Mg1 Sc2 Te4 (C2/m) was studied in r2SCAN+rVV10, where its theoretical density equals 5.10 g cm⁻³ and its cohesive energy equals 4.20 eV per atom.
InSCl (Pmmn) was studied in HSE06, where its calculated smallest direct gap equals 2.62 eV and its bandgap calculated with spin–orbit coupling (SOC) equals 2.62 eV.